Calculated properties

According to DFT-r2SCAN, La5CoGa2 (Pbam) has a permittivity at 633 nm (ε1) of -1.2 and a permittivity at 633 nm (ε2) of 21.

According to DFT-r2SCAN, Sr₃Mg₇Zn₂ (#166) has a plasma frequency of 3.94 eV, a rms Fermi velocity of 5.46 ×10⁵ m/s, a resistivity times mean free path of 19.0 ×10⁻¹⁶ Ω m², a lowest plasma frequency of 3.79 eV, a highest plasma frequency of 4.22 eV and a resistivity times mean free path along best axis of 17.7 ×10⁻¹⁶ Ω m².

According to r2SCAN + spin-orbit coupling, Sr₂Ca₃Sb₄ (#14) has a r2SCAN gap with the coupling of 0.29 eV.

According to r2SCAN+rVV10 shifted to the HSE06 gap, WSe₂ (#187) has a refractive index at 589 nm (across c) of 4.62 and a refractive index at 589 nm (along c) of 3.19. When WSe2 (2H, P63/mmc) is measured, the refractive index is 4.35 (single crystal, in the basal plane, 298 K, long-wavelength limit, interference fringes). When WSe2 (P63/mmc) is measured, the refractive index is 4.5.

At the DFT-r2SCAN level, Sc₄Ir₂Zn (#166) shows a mean Bader charge (Sc) of 1.52 e, a mean Bader charge (Ir) of -2.70 e and a mean Bader charge (Zn) of -0.68 e.

According to DFT-r2SCAN, Sc₂MgAu₄Ga (#166) has a mean Bader charge (Sc) of 1.67 e, a mean Bader charge (Mg) of 1.61 e, a mean Bader charge (Au) of -1.31 e and a mean Bader charge (Ga) of 0.28 e.

According to DFT-r2SCAN, KTl₃(CO₃)₄ (#155) has a mean Bader charge (K) of 0.89 e, a mean Bader charge (Tl) of 1.41 e, a mean Bader charge (C) of 2.34 e and a mean Bader charge (O) of -1.21 e.

At the r2SCAN + spin-orbit coupling level, Ba5Ga6H2 (P-3c1) shows a valence spin splitting of 0.00 meV, a valence spin splitting coefficient α of 0.00 eV Å, a conduction spin splitting of 0.00 meV and a conduction spin splitting coefficient α of 0.00 eV Å.